First-principles data

Ti4Au5C3 (titanium gold carbide) (Pmmn, No. 59); r2SCAN; magnetic moment: 0.00 μB/atom
TiGeTe4 (Cmc21, No. 36); r²SCAN+D4; magnetic moment: 0.00 μB/atom
AgCuO2 (C2/m); r2SCAN; magnetic moment: 0.00 μB/atom
CsHgCl3 (cesium mercury chloride) (P32, No. 145); r²SCAN+rVV10; magnetic moment: 0.00 μB/atom
Mg6ZnAlSbTe7 (Pma2, No. 28); r²SCAN+rVV10; magnetic moment: 0.00 μB/atom
CeBiOS2 (P4/nmm, No. 129); r²SCAN+rVV10 (remark: the magnetic order is undecided); magnetic moment: 0.16 μB/atom
CsBa6TiRu4O18 (P-3m1, No. 164); PBEsol (remark: the magnetic order is undecided); magnetic moment: 0.00 μB/atom
Mn4N3 (manganese nitride) (Cmmm, No. 65); r2SCAN; magnetic moment: 0.04 μB/atom
RbGd2H2O2 (P63/mmc, No. 194); r2SCAN (remark: the magnetic order is undecided); magnetic moment: 2.10 μB/atom
T′-La2PdO4 (I4/mmm, No. 139); HSE06; magnetic moment: 0.00 μB/atom
Sr3Mn2TiO9 (strontium manganese titanium oxide) (P-3m1, No. 164); r2SCAN; magnetic moment: 0.00 μB/atom
Rb3MgScHfO6 (P-6c2, No. 188); r²SCAN+rVV10; magnetic moment: 0.00 μB/atom
Hg8Cd7PdO16 (mercury cadmium palladium oxide) (P21/c, No. 14); HSE06; magnetic moment: 0.00 μB/atom
LiOsO4 (lithium osmium oxide) (Cmmm, No. 65); r2SCAN; magnetic moment: 0.00 μB/atom
La7YO12 (lanthanum yttrium oxide) (C2/c, No. 15); HSE06; magnetic moment: 0.00 μB/atom
MgTaNb2 (P4/nmm); r²SCAN+rVV10; magnetic moment: 0.00 μB/atom